Computed values

r2SCAN+D3(BJ) gives the (11-20) surface plane of ordered Mg0.25Cd0.5Zn0.25Se (space group P3m1, No. 156) (4.2 Å film) a valence band maximum below the vacuum level of 6.32 eV.
vdW-DF3-opt2 gives the (010) surface plane of Ga3Al2N2Sb3 (space group Cm, No. 8) (3.8 Å film) a valence band maximum below the vacuum level of 5.33 eV.
HISS+SOC gives a sheet of Li2PdI6 (space group P-31m) (1 layer) a valence band maximum below the vacuum level of 6.47 eV.
DFT-LDA gives the (010) surface of In4GaAs4Sb (space group Cm) (6.5 Å film) a valence band maximum below the vacuum level of 5.01 eV.
LAK gives the (010) surface plane of ordered Si0.5Ge0.5 (space group P2_1/m, No. 11) (7.8 Å film, hydrogen-capped) a valence band maximum below the vacuum level of 4.80 eV.
GGA-PBEsol gives the (100) surface plane of Na2PtS2 (space group Cmc2_1, No. 36) (3.6 Å film) a valence band maximum below the vacuum level of 4.03 eV.
HSE predicts that the (100) surface plane of ordered In0.8Ga0.2P (space group I-4m2, No. 119) (8.2 Å film) has a valence band maximum below the vacuum level of 5.65 eV.
vdW-DF3-opt2 gives the (100) surface plane of Ca3HfZr2N6 (space group C2/m, No. 12) (7.0 Å film) a valence band maximum below the vacuum level of 3.51 eV.